W(110)-(2×1)-O (0.5 ML, threefold hollow sites), reaction Hf(NMe2)4 → Hf(NMe2)3* + NMe2* (Hf(NMe2)4 = tetrakis(dimethylamido)hafnium) at a full inhibitor layer of aniline (bound by aniline → C6H6N* + ½ H2; 3.5 per nm²), lateral cell area 1.70 nm², under 10 Pa of gas / transition-state theory on rev-vdW-DF2//r2SCAN+rVV10 (remark: not checked against measurements; from a constrained structure, not a true saddle; the inhibitors move aside, over an unknown barrier; the product can fall back, so it assumes a further step that takes 1 s; with estimated vibrations) / log10 of the net rate per site in s⁻¹ at 150 °C, ignoring competing reactions: -32.6 / log10 of the net rate per site in s⁻¹ at 250 °C, ignoring competing reactions: -29.2 / log10 of the net rate per site in s⁻¹ at 350 °C, ignoring competing reactions: -27.8
non-crystalline SiO<sub>2</sub> with 4.1 surface OH groups per square nanometer, reaction O-[C5H10F3Si]* + MoCl5 → O-MoCl4* + [C5H10F3Si]Cl at a full inhibitor layer of (dimethylamino)dimethyl(3,3,3-trifluoropropyl)silane (bound by SiMe2(C2H4CF3)(NMe2) + H* → SiC5H10F3* + C2H7N; 2.1 per nm²), less one molecule per cell,, lateral cell area 1.45 nm², under 10 Pa of gas / transition-state theory on optB88-vdW//r2SCAN+rVV10 (remark: not checked against measurements; one patch of a glass that a learned potential made; the slab has a lower form; with estimated vibrations) / log10 of the net rate per site in s⁻¹ at 250 °C, ignoring competing reactions: -12.8 / log10 of the net rate per site in s⁻¹ at 400 °C, ignoring competing reactions: -10.2 / log10 of the net rate per site in s⁻¹ at 550 °C, ignoring competing reactions: -8.4
clean platinum (111) surface, reaction C6H17N2Si* → CH2* + C5H15N2Si* at a full inhibitor layer of bis(dimethylamino)dimethylsilane (bound by SiMe2(NMe2)2 → SiC6H17N2* + ½ H2; 1.2 per nm²), 1.67 nm² of surface per supercell / transition-state theory on rev-vdW-DF2//r2SCAN+rVV10 (remark: r2SCAN+rVV10 missed its lab check on layers' densities and losses; the products may lie far above their lowest places; with estimated vibrations) / decadic logarithm of the reverse reaction rate constant, k in s⁻¹, at 250 °C: 1.8
non-crystalline TiO<sub>2</sub> with 4.1 surface OH groups per square nanometer, reaction O-H* + TiCl4 → O-TiCl3* + HCl at a full inhibitor layer of acetylacetone (enol) (bound by Hacac + OH* → C5H7O2* + H2O; 2.0 per nm²), 1.46 nm² of surface per supercell / HSE06-D3(BJ)//r2SCAN+rVV10 (remark: not checked against measurements; one patch of a glass that a learned potential made) / ΔE<sub>r</sub> for non-interacting reactants going to non-interacting products: -0.48 eV
hydroxylated monoclinic HfO2(-111), with 2.3 terminal OH and 2.3 bridging OH per nm², reaction O-H* + Ru(EtCp)2 → O-Ru(EtCp)* + EtCpH (Ru(EtCp)2 = bis(ethylcyclopentadienyl)ruthenium) at a full inhibitor layer of (dimethylamino)trimethylsilane (bound by SiMe3(NMe2) + H* → SiC3H9* + C2H7N; 3.1 per nm²), less one molecule per cell,, 1.31 nm² cell, gas at 10 Pa / transition-state theory on ωB97M-V//r2SCAN+rVV10 (remark: not checked against measurements; the reference layer relaxed to a lower form; with estimated vibrations) / log10 of the net rate per site in s⁻¹ at 150 °C, ignoring competing reactions: -21.1 / log10 of the net rate per site in s⁻¹ at 250 °C, ignoring competing reactions: -17.3 / log10 of the net rate per site in s⁻¹ at 350 °C, ignoring competing reactions: -14.7
bare Cu(111), bis(ethylcyclopentadienyl)ruthenium adsorbed on a full inhibitor layer of (dimethylamino)dimethyl(octyl)silane (bound by SiMe2(nOct)(NMe2) → SiC12H28N* + ½ H2; 1.3 per nm²), less one molecule per cell,, 1.48 nm² cell / transition-state theory on optB88-vdW//r2SCAN+rVV10 (remark: not checked against measurements; with estimated vibrations) / activation energy for molecular desorption from the Arrhenius equation at 250 °C: 1.46 eV / log10 of the molecular desorption rate constant in s⁻¹ at 150 °C: 0.8 / log10 of the molecular desorption rate constant in s⁻¹ at 250 °C: 4.2 / log10 of the molecular desorption rate constant in s⁻¹ at 350 °C: 6.4
amorphous Ta2O5 with 4.7 OH per nm², carrying the product of O-H* + MoCp2H2 → O-MoH(C5H5)2* + H2, reaction MoH(C5H5)2* + H2 → MoH2(C5H5)2* + H* (with that H on an atom that held the fragment, and then MoC10H12 leaves to the gas), 1.27 nm² cell / optB88-vdW//r2SCAN+rVV10 (remark: not checked against measurements; a lower path may exist; one patch of a glass that a learned potential made; the precursor's own reaction is doubtful; the slab has a lower form) / barrier height measured from the adsorbed state: 1.12 eV / apparent barrier (transition state vs. separated reactants): 1.03 eV
bare TiN(100), reaction Mo(cht)(CO)3 → Mo(cht)(CO)2* + CO* (Mo(cht)(CO)3 = tricarbonyl(cycloheptatriene)molybdenum) at a full inhibitor layer of trimethoxy(propyl)silane (bound by Si(nPr)(OMe)3 → SiC5H13O2* + CH3O*; 1.7 per nm²), 1.78 nm² cell / r2SCAN+rVV10 / Mo–C distance between the reacting atoms in the transition state: 2.87 Å / C–Ti distance between the reacting atoms in the transition state: 2.22 Å
amorphous Si3N4 with 4.3 NH2 and 4.3 NH per nm², carrying the product of N-H* + Ru(cymene)(chd) → N-Ru(cymene)(chd·H)*, reaction Ru(cymene)(chd·H)* + H2 → Ru(chd·H)(H2)* + cymene (with the co-reactant's H-H bond parted), lateral cell area 1.16 nm², under 10 Pa of gas / transition-state theory on rev-vdW-DF2//r2SCAN+rVV10 (remark: not checked against measurements; a lower path may exist; crowded by its periodic images; its edge-sharing tetrahedra may be unusually reactive; one patch of a glass that a learned potential made; the reference surface relaxed to a lower form; the saddle covers only part of the step; the slab has a lower form; the surface rearranged as it relaxed; with estimated vibrations) / log10 of the net rate per site in s⁻¹ at 150 °C, ignoring competing reactions: -6.6 / log10 of the net rate per site in s⁻¹ at 250 °C, ignoring competing reactions: -4.8 / log10 of the net rate per site in s⁻¹ at 350 °C, ignoring competing reactions: -3.6 / log10 of the net rate per site in s⁻¹ at 450 °C, ignoring competing reactions: -2.7
amorphous Al2O3 with 7.2 OH per nm², reaction O-H* + MoO2Cl2 → O-MoO2Cl* + HCl at a full inhibitor layer of (dimethylamino)dimethyl(octyl)silane (bound by SiMe2(nOct)(NMe2) + H* → SiC10H23* + C2H7N; 2.7 per nm²), 1.11 nm² cell / HSE06-D3(BJ)//r2SCAN+rVV10 (remark: not checked against measurements; one patch of a glass that a learned potential made; the slab has a lower form) / ΔE<sub>r</sub> for non-interacting reactants going to non-interacting products: -0.09 eV
clean ruthenium (0001) surface, H2 adsorbed on a full inhibitor layer of butanoic acid (bound by nPrCOOH → C4H7O2* + ½ H2; 6.3 per nm²), 1.57 nm² of surface per supercell / r2SCAN+rVV10 / Δμ per cell on adsorption (positive for positive end outward): 0.02 e Å / work function change ΔΦ on adsorption: -0.03 eV / ZPVE contribution to the adsorption energy: 0.16 eV / ΔS<sub>ads</sub> (harmonic, 250 °C, 1 bar): -123 J/(mol K)
model native oxide of Mo: a-MoO<sub>3</sub>, 4.1 OH nm⁻², reaction C6H11* + H2O → C6H12O + H* at a full inhibitor layer of 3-hexyne (bound by hexyne + H* → C6H11*; 2.7 per nm²), 1.46 nm² of surface per supercell / r2SCAN+rVV10 (remark: this method missed its lab check on layers' densities and losses; a higher saddle may lie on the way; an unconfirmed saddle; one patch of a glass that a learned potential made) / barrier height measured from the adsorbed state: 1.91 eV / apparent barrier (transition state vs. separated reactants): 0.94 eV
bare Ta(110), HfCl4 adsorbed on a full inhibitor layer of aniline (bound by aniline → C6H6N* + ½ H2; 2.4 per nm²), less one molecule per cell,, 1.23 nm² cell, gas at 10 Pa / transition-state theory on optB88-vdW//r2SCAN+rVV10 (remark: not checked against measurements; with estimated vibrations) / log₁₀ of the equilibrium fractional surface coverage of the undissociated molecule at 250 °C, reactions excluded: 0.0
4H-SiC(0001) with each outermost Si atom capped by a single OH, reaction O-H* + Hf(OtBu)4 → O-Hf(OtBu)3* + tBuOH (Hf(OtBu)4 = tetrakis(tert-butoxo)hafnium), lateral cell area 1.80 nm², under 10 Pa of gas / transition-state theory on optB88-vdW//r2SCAN+rVV10 (remark: r2SCAN+rVV10 missed its lab check on sticking probabilities; on the hexagonally stacked one of this polytype's two terraces) / log10 of the net rate per site in s⁻¹ at 150 °C, ignoring competing reactions: 0.3 / log10 of the net rate per site in s⁻¹ at 250 °C, ignoring competing reactions: -1.1 / log10 of the net rate per site in s⁻¹ at 350 °C, ignoring competing reactions: -2.1 / log10 of the net rate per site in s⁻¹ at 450 °C, ignoring competing reactions: -2.8
OH-covered wurtzite CoO(0001) (5.7 bridging OH/nm²) as a model for the native oxide on Co, reaction Mo(C6H6)2 → C12H11Mo* + H* (by C-H scission), lateral cell area 1.40 nm², under 10 Pa of gas / transition-state theory on HSE06-D3(BJ)//r2SCAN+rVV10 (remark: r2SCAN+rVV10 missed its lab check on sticking probabilities; a lower path may exist; a structure isn't fully relaxed; the product can fall back, so it assumes a further step that takes 1 s; with estimated vibrations) / log10 of the net rate per site in s⁻¹ at 150 °C, ignoring competing reactions: -27.4 / log10 of the net rate per site in s⁻¹ at 250 °C, ignoring competing reactions: -24.6 / log10 of the net rate per site in s⁻¹ at 350 °C, ignoring competing reactions: -22.7 / log10 of the net rate per site in s⁻¹ at 450 °C, ignoring competing reactions: -21.3
Mo(110)-(2×1)-O (0.5 ML, threefold hollow sites), reaction Hf(NMe2)4 → C8H23HfN4* + H* (by C-H scission, on the surface's metal atoms; Hf(NMe2)4 = tetrakis(dimethylamido)hafnium) at a full inhibitor layer of aniline (bound by aniline → C6H6N* + ½ H2; 3.9 per nm²), lateral cell area 1.82 nm², under 10 Pa of gas / transition-state theory on rev-vdW-DF2//r2SCAN+rVV10 (remark: not checked against measurements; a product has no bond to the surface, and might desorb; the inhibitors move aside, over an unknown barrier; with estimated vibrations) / decadic logarithm of the reverse reaction rate constant, k in s⁻¹, at 250 °C: 7.9
amorphous RuO<sub>2</sub> film on Ru(0001) bearing 3.8 OH/nm² (model of the native oxide on Ru), reaction C2H3O2* + H2 → AcOH + H* at a full inhibitor layer of acetic acid (bound by AcOH + OH* → C2H3O2* + H2O; 3.8 per nm²), lateral cell area 1.57 nm², under 10 Pa of gas / transition-state theory on optB88-vdW//r2SCAN+rVV10 (remark: r2SCAN+rVV10 missed its lab check on layers' densities and losses; its electronic state is in doubt; one patch of a glass that a learned potential made) / Arrhenius activation energy at 250 °C, relative to the adsorbed state: 0.77 eV / common logarithm of the forward reaction rate coefficient (per second, from the adsorbed state) at 250 °C: 4.9 / Arrhenius activation energy for desorption of the gaseous product at 250 °C: 0.63 eV / log10[k<sub>des</sub>(product) (s⁻¹)] at 250 °C: 12.4 / log10 γ (γ = reaction probability per collision) at 250 °C: -11.0
hydroxylated monoclinic ZrO2(-111), with 4.5 bridging OH per nm², carrying the product of Ru(dmbd)(CO)3 → Ru(dmbd)(CO)2* + CO, reaction Ru(dmbd)(CO)2* + H2 → Ru(dmbd)(CO)2(H2) (which leaves the surface), 1.33 nm² of surface per supercell / optB88-vdW//r2SCAN+rVV10 (remark: not checked against measurements) / barrier height measured from the adsorbed state: 0.73 eV / apparent barrier (transition state vs. separated reactants): 0.53 eV / reaction energy from the separated reactants to the adsorbed products: 0.17 eV / ΔE<sub>r</sub> for non-interacting reactants going to non-interacting products: 0.89 eV / energy cost of desorbing the volatile by-product: 0.72 eV
wurtzite-phase ZnO(0001) hydroxylated to a coverage of 5.6 bridge-bonded OH per nm², reaction O-H* + HfCp(NMe2)3 → O-Hf(C5H5)(NMe2)2* + HNMe2 (HfCp(NMe2)3 = (cyclopentadienyl)tris(dimethylamido)hafnium), 1.08 nm² of surface per supercell / HSE06-D3(BJ)//r2SCAN+rVV10 (remark: not checked against measurements; other bonds change too; the polar slab has an unscreened field) / reaction energy from the separated reactants to the adsorbed products: -2.73 eV / ΔE<sub>r</sub> for non-interacting reactants going to non-interacting products: -2.50 eV / energy cost of desorbing the volatile by-product: 0.23 eV
amorphous WO<sub>3</sub> with an OH density of 4.1 nm⁻², as a model of native W oxide, H2 adsorbed on a full inhibitor layer of 3-hexyne (bound by hexyne + H* → C6H11*; 2.7 per nm²), 1.46 nm² of surface per supercell / optB88-vdW//r2SCAN+rVV10 (remark: r2SCAN+rVV10 missed its lab check on layers' densities and losses; one patch of a glass that a learned potential made) / energy change on adsorption of the intact molecule (negative if bound): -0.08 eV